First-principles data

pristine Si(001)(2×1), band of the Ge-H stretch of GeH bonded to three Si (one mode per cell) at the reacting site after the step GeH4(g) → GeH3* + H* (at neighbouring atoms of two dimers in one row (bare Ge and bare Ge)), 2.4 nm² supercell by PBEsol (remark: the product may have lower forms) => average interatomic distance in the bonds that stretch 1.551 Å
amorphous SiO2 surface model (OH coverage = 4.1 nm⁻²), band of the C-C stretch of CH bonded to two C and Hf (mixed with the skeletal bend at Hf bonded to five C, N and two O; the lower in wavenumber of 2 such; one mode per cell) at the reacting site after the step O-H* + O-Hf(C5H5)(NMe2)2* → (O)2Hf(C5H5)(NMe2)* + HNMe2 (earlier: HfCp(NMe2)3 binds at O-H and loses NMe2 as HNMe2), 1.5 nm² supercell by rev-vdW-DF2 (remark: one small patch, and a learned potential made the glass; the product may have lower forms) => average interatomic distance in the bonds that stretch 1.422 Å